Calculated properties

The reaction GeH4(g) → GeH3* + H* (dissociative adsorption) at the two atoms of one dimer (bare Si and bare Si) on Si(001)-(2×1) with all other surface sites capped by Br (surface supercell of 2.36 nm²) was studied in r²SCAN+rVV10, where its Ge-Si bond length of the newly formed bond in the product equals 2.40 Å and its H-Si bond length of the newly formed bond in the product equals 1.49 Å.
Within r²SCAN+rVV10, the reaction GeH4(g) → GeH3* + H* (dissociative adsorption) at the two atoms of one dimer (bare Si and bare Si) on clean Si(001)-2×1 with a single Ge atom at the nearest non-bonded equivalent surface site (surface supercell of 2.36 nm²) is found to have a Ge-Si bond length of the newly formed bond in the product of 2.37 Å and a H-Si bond length of the newly formed bond in the product of 1.49 Å.